Simulation summary

crystal  symmetry  case  functional  result
tetragonal TiCu4Se4(101) surface  I-42m  outermost layer a half-occupied layer of Cu, subsurface Se, Cu, Se and CuTi  r²SCAN  perpendicular relaxation of the outermost copper atoms away from the slab's central plane -0.24 Å
orthorhombic CuZrHfSi4(001) surface  Cmcm  outermost layer CuZrHfSi4, subsurface CuZrHfSi4  r²SCAN  perpendicular relaxation of the outermost hafnium atoms away from the slab's central plane -0.09 Å; perpendicular relaxation of the outermost zirconium atoms away from the slab's central plane -0.09 Å; perpendicular relaxation of the outermost copper atoms away from the slab's central plane -0.04 Å
tetragonal Nb5BaO8(110) surface  P4/m  outermost layer O (out of NbO2), subsurface NbO (out of NbO2), NbO2 and BaNb  r²SCAN  perpendicular relaxation of the outermost oxygen atoms away from the slab's central plane -0.06 Å
D019 Co3Mo(0001) surface  -  outermost layer Co3Mo, subsurface Co3Mo  r²SCAN  perpendicular relaxation of the outermost molybdenum atoms away from the slab's central plane -0.12 Å; perpendicular relaxation of the outermost cobalt atoms away from the slab's central plane -0.02 Å
orthorhombic BeSiN2  Pna21  (110) surface, ending in BeN over BeN and SiN  r²SCAN  perpendicular relaxation of the outermost nitrogen atoms away from the slab's central plane 0.09 Å; perpendicular relaxation of the outermost beryllium atoms away from the slab's central plane -0.18 Å
hexagonal La5Sb3Br(10-11) surface  P6_3/mcm  outermost layer a half-occupied layer of Br, subsurface La  r²SCAN+rVV10  perpendicular relaxation of the outermost bromine atoms away from the slab's central plane 0.37 Å
tetragonal Be2Y2GeO7(201) surface  P-42_1m  outermost layer a half-occupied layer of O, subsurface a half-occupied layer of O and O  r²SCAN  perpendicular relaxation of the outermost oxygen atoms away from the slab's central plane -0.29 Å
monoclinic Sn2OF5(001) surface  C2/m  outermost layer a half-occupied layer of Sn, subsurface F  r²SCAN  perpendicular relaxation of the outermost tin atoms away from the slab's central plane -0.42 Å
tetragonal Mg2BaSi2(103) surface  I4/mmm  outermost layer Mg, subsurface Si  r²SCAN  perpendicular relaxation of the outermost magnesium atoms away from the slab's central plane -0.17 Å
Sc3Pt2Ga4  C2/m  (010) surface, ending in Sc3Pt2Ga4 over Sc3Pt2Ga4  r²SCAN  perpendicular relaxation of the outermost platinum atoms away from the slab's central plane -0.13 Å
hexagonal PbCuYb(0001) surface  P6_3/mmc  outermost layer a half-occupied layer of Yb, subsurface CuPb  r²SCAN  perpendicular relaxation of the outermost ytterbium atoms away from the slab's central plane -0.29 Å
orthorhombic NiY2BaO5(010) surface  Immm  outermost layer 2 O, subsurface BaY2NiO  r²SCAN+U  perpendicular relaxation of the outermost oxygen atoms away from the slab's central plane -0.53 Å
AgSbO(SeO3)2  Cmcm  (110) surface, ending in O over half a plane of Ag, Se and 3 O  r²SCAN+rVV10  perpendicular relaxation of the outermost oxygen atoms away from the slab's central plane 0.31 Å
T′-La2PdO4  I4/mmm  (101) surface, ending in half a plane of PdO over O  r²SCAN  perpendicular relaxation of the outermost palladium atoms away from the slab's central plane -0.16 Å; perpendicular relaxation of the outermost oxygen atoms away from the slab's central plane -0.01 Å
tetragonal BiLa2(101) surface  I4/mmm  outermost layer a half-occupied layer of La, subsurface La and Bi  r²SCAN+rVV10  perpendicular relaxation of the outermost lanthanum atoms away from the slab's central plane 0.06 Å
monoclinic C12H10O2PbS2(102) surface  P2_1/c  outermost layer H, subsurface 2 H  r²SCAN+rVV10  perpendicular relaxation of the outermost hydrogen atoms away from the slab's central plane 0.10 Å
orthorhombic MgTe2O5(001) surface  Pbcn  outermost layer Te, subsurface O  r²SCAN  perpendicular relaxation of the outermost tellurium atoms away from the slab's central plane -0.10 Å
monoclinic AlBiS2(111) surface  C2/c  outermost layer 2 S, subsurface Bi  r²SCAN  perpendicular relaxation of the outermost sulfur atoms away from the slab's central plane 0.04 Å
tetragonal AlNaGe(100) surface  P4/nmm  outermost layer AlNaGe, subsurface AlNaGe  r²SCAN  perpendicular relaxation of the outermost sodium atoms away from the slab's central plane 0.04 Å; perpendicular relaxation of the outermost aluminum atoms away from the slab's central plane -0.16 Å; perpendicular relaxation of the outermost germanium atoms away from the slab's central plane 0.00 Å
Sr2P4O12·6H2O  P-1  (100) surface, ending in OH2 (out of PO3H2) over Sr, O, 2 O, PO2 (out of PO3H2) and H  r²SCAN  perpendicular relaxation of the outermost oxygen atoms away from the slab's central plane -0.42 Å
beta-yttrium trialuminide(0001) surface  -  outermost layer Y, subsurface 3 Al  r²SCAN  perpendicular relaxation of the outermost yttrium atoms away from the slab's central plane 0.01 Å
orthorhombic Ir2Si(100) surface  Pnma  outermost layer Ir, subsurface Ir  r²SCAN  perpendicular relaxation of the outermost iridium atoms away from the slab's central plane -0.31 Å
rhombohedral SnGeTe2(10-11) surface  R-3m  outermost layer a half-occupied layer of Ge, subsurface Te  r²SCAN+rVV10  perpendicular relaxation of the outermost germanium atoms away from the slab's central plane -0.42 Å
hexagonal CoCe2Si3(20-21) surface  P6/mmm  outermost layer CoSi3, subsurface 4 Ce  r²SCAN  perpendicular relaxation of the outermost silicon atoms away from the slab's central plane -0.09 Å; perpendicular relaxation of the outermost cobalt atoms away from the slab's central plane -1.07 Å